First-principles data

We ran TASK on r2SCAN+rVV10 geometries on 2H-WSe2 (space group P63/mmc) with Sb replacing 1% of the Se atoms (3.2×10²⁰ cm⁻³) (layered bulk, periodic dopants (q = 0), undoped r2SCAN+rVV10 cell, w/o SOC) (remark: the same calculation in HSE06 missed its lab check) and found that its calculated change in the band gap on doping (between the host-like band edges) is -0.032 eV.
We ran LAK on r2SCAN+rVV10 geometries on HfS2 (P-3m1) with 5.56% of the S sites occupied by Br (1.7×10²¹ cm⁻³) (layered bulk, periodic dopants (q = 0), undoped r2SCAN+rVV10 cell, w/o SOC) (remark: the same calculation in HSE06 missed its lab check) and found that its calculated change in the band gap on doping (between the host-like band edges) is 0.101 eV.
When ZnO:P (P63mc, [P] = 1.2×10²¹ cm⁻³, 2.78% of Zn sites) (neutral dopant superlattice, lattice fixed at the undoped r2SCAN value, C_s site, without SOC) is calculated with HSE06 on r2SCAN geometries (remark: this method missed its lab check; another form is close in energy, and other methods may prefer it), the calculated change in the band gap on doping (between the host-like band edges) is 0.098 eV.
We ran TASK on r2SCAN geometries on InSb (F-43m) with C on 3.12% of the Sb sites (4.5×10²⁰ cm⁻³) (periodic array of neutral dopants, at the undoped r2SCAN+rVV10 lattice, no spin-orbit coupling) (remark: the same calculation in HSE06 missed its lab check) and found that its calculated change in the band gap on doping (between the host-like band edges) is -0.250 eV.
When rutile-phase GeO2 (space group P42/mnm) with 6.25% of the Ge atoms replaced by Sb (2.2×10²¹ cm⁻³) (periodically doped with neutral impurities, r2SCAN cell parameters from before doping, excluding SOC) is calculated with r2SCAN (remark: the same calculation in HSE06 missed its lab check), the calculated change in the band gap on doping (between the host-like band edges) is -0.062 eV.
When O-doped GaAlAs2 (P-4m2, 1.56% of As sites substituted, 3.4×10²⁰ cm⁻³) (ordered alloy, periodic array of neutral dopants, at the undoped r2SCAN lattice, site symmetry mm2, no spin-orbit coupling) is calculated with TASK on r2SCAN geometries (remark: not checked against measurements; another form is close in energy, and other methods may prefer it; other states lie between the host-like edges), the calculated change in the band gap on doping (between the host-like band edges) is 0.064 eV.
When GaN:Ti (P63mc, [Ti] = 1.2×10²¹ cm⁻³, 2.78% of Ga sites) (neutral dopant superlattice, lattice fixed at the undoped r2SCAN value, C_s site, without SOC) is calculated with HSE06 on r2SCAN geometries (remark: this method missed its lab check; another form is close in energy, and other methods may prefer it; other states lie between the host-like edges), the calculated change in the band gap on doping (between the host-like band edges) is 0.115 eV.
We ran TASK on r2SCAN geometries on ZnO (P63mc) with Ti on 1.39% of the Zn sites (5.9×10²⁰ cm⁻³) (periodic array of neutral dopants, at the undoped r2SCAN lattice, no spin-orbit coupling) (remark: the same calculation in HSE06 missed its lab check) and found that its calculated change in the band gap on doping (between the host-like band edges) is -0.036 eV.
When Fd-3m diamond containing 5.5×10²¹ cm⁻³ of substitutional N (3.12% of all C sites) (neutral dopants in a periodic supercell, lattice constants fixed at the undoped r2SCAN values, 3m site symmetry, without SOC) is calculated with r2SCAN (remark: not checked against measurements; other states lie between the host-like edges), the calculated change in the band gap on doping (between the host-like band edges) is -0.095 eV.
We ran LAK on r2SCAN geometries on MgZnO2 (Pmc21) with Al on 6.25% of the Zn sites (1.3×10²¹ cm⁻³) (ordered alloy, periodic array of neutral dopants, at the undoped r2SCAN lattice, no spin-orbit coupling) (remark: the same calculation in HSE06 missed its lab check) and found that its calculated change in the band gap on doping (between the host-like band edges) is -0.009 eV.
When Ge-doped BP (F-43m, 6.7×10²⁰ cm⁻³, 1.56% of B sites substituted) (periodically doped with neutral impurities, r2SCAN cell parameters from before doping, excluding SOC) is calculated with TASK on r2SCAN geometries (remark: the same calculation in HSE06 missed its lab check), the calculated change in the band gap on doping (between the host-like band edges) is -0.058 eV.
When wurtzite CdS (P6₃mc) in which In replaces 6.25% of the Cd atoms, a dopant density of 1.2×10²¹ cm⁻³ (regular array of uncharged dopant atoms, r2SCAN+rVV10-optimized cell of the undoped host, spin-orbit effects omitted) is calculated with HSE06 on r2SCAN geometries (remark: this method missed its lab check), the calculated change in the band gap on doping (between the host-like band edges) is -0.282 eV.
When Cd-doped InSb (F-43m, 9.0×10²⁰ cm⁻³, 6.25% of In sites substituted) (regular array of uncharged dopant atoms, r2SCAN+rVV10-optimized cell of the undoped host, spin-orbit effects omitted) is calculated with r2SCAN (remark: the same calculation in HSE06 missed its lab check), the calculated change in the band gap on doping (between the host-like band edges) is 0.026 eV.
When 2H-MoTe2 (space group P63/mmc) with C replacing 2.08% of the Te atoms (5.4×10²⁰ cm⁻³) (layered bulk, periodic dopants (q = 0), undoped r2SCAN+rVV10 cell, w/o SOC) is calculated with r2SCAN on r2SCAN+rVV10 geometries (remark: not checked against measurements; other states lie between the host-like edges), the calculated change in the band gap on doping (between the host-like band edges) is 0.096 eV.
We ran HSE06 on r2SCAN geometries on AlAs (space group F-43m) doped with Sn to 1.4×10²¹ cm⁻³ (6.25% substitution of Al) (periodically doped with neutral impurities, r2SCAN cell parameters from before doping, excluding SOC) (remark: this method missed its lab check) and found that its calculated change in the band gap on doping (between the host-like band edges) is -0.050 eV.
We ran HSE06 on r2SCAN geometries on wurtzite CdSe, space group P6₃mc (No. 186), doped with Br at 2.78% of the Se sites (4.9×10^20 cm^-3) (regular array of uncharged dopant atoms, r2SCAN+rVV10-optimized cell of the undoped host, spin-orbit effects omitted) (remark: this method missed its lab check) and found that its calculated change in the band gap on doping (between the host-like band edges) is -0.056 eV.
We ran r2SCAN on r2SCAN+rVV10 geometries on 2H-MoSe2 (space group P63/mmc) with Sb replacing 1% of the Se atoms (3.2×10²⁰ cm⁻³) (layered bulk, periodic dopants (q = 0), undoped r2SCAN+rVV10 cell, w/o SOC) (remark: the same calculation in HSE06 missed its lab check) and found that its calculated change in the band gap on doping (between the host-like band edges) is -0.026 eV.
When Zn2SnO4 (P4122) containing 7.7×10²⁰ cm⁻³ substitutional Si on Sn sites (6.25% site fraction) (periodically doped with neutral impurities, r2SCAN cell parameters from before doping, excluding SOC) is calculated with TASK on r2SCAN geometries (remark: the same calculation in HSE06 missed its lab check; other states lie between the host-like edges), the calculated change in the band gap on doping (between the host-like band edges) is 0.007 eV.
When AlP (F-43m) with Si on 6.25% of the Al sites (1.5×10²¹ cm⁻³) (periodic array of neutral dopants, at the undoped r2SCAN lattice, no spin-orbit coupling) is calculated with r2SCAN (remark: the same calculation in HSE06 missed its lab check), the calculated change in the band gap on doping (between the host-like band edges) is -0.034 eV.
When C-doped GaAlAs2 (P-4m2, 3.12% of As sites substituted, 6.8×10²⁰ cm⁻³) (periodically doped ordered alloy, neutral impurities, r2SCAN cell parameters from before doping, excluding SOC) is calculated with HSE06 on r2SCAN geometries (remark: this method missed its lab check), the calculated change in the band gap on doping (between the host-like band edges) is -0.057 eV.
When Fd-3m diamond containing 2.8×10²¹ cm⁻³ of substitutional Sb (1.56% of all C sites) (periodically doped with neutral impurities, r2SCAN cell parameters from before doping, excluding SOC) is calculated with HSE06 on r2SCAN geometries (remark: this method missed its lab check), the calculated change in the band gap on doping (between the host-like band edges) is -0.408 eV.
When α-phase Ga2O3 (space group R-3c) with 6.25% of the Ga atoms replaced by In (2.6×10²¹ cm⁻³) (periodically doped with neutral impurities, r2SCAN cell parameters from before doping, excluding SOC) is calculated with LAK on r2SCAN geometries (remark: the same calculation in HSE06 missed its lab check), the calculated change in the band gap on doping (between the host-like band edges) is 0.029 eV.
We ran TASK on r2SCAN+rVV10 geometries on substitutionally doped 2H-WS2 (P63/mmc, Se on S, site fraction 6.25%, N_Se = 2.3×10²¹ cm⁻³) (layered bulk, periodic dopants (q = 0), undoped r2SCAN+rVV10 cell, w/o SOC) (remark: the same calculation in HSE06 missed its lab check) and found that its calculated change in the band gap on doping (between the host-like band edges) is -0.030 eV.
We ran r2SCAN on MgZnO2 (Pmc21) with F replacing 3.12% of the O atoms, i.e. 1.3×10²¹ F atoms per cm³ (ordered alloy, periodic array of neutral dopants, site beside 2 Mg and 2 Zn, at the undoped r2SCAN lattice, site symmetry m, no spin-orbit coupling) (remark: the same calculation in HSE06 missed its lab check; another form is close in energy, and other methods may prefer it) and found that its calculated change in the band gap on doping (between the host-like band edges) is -0.084 eV.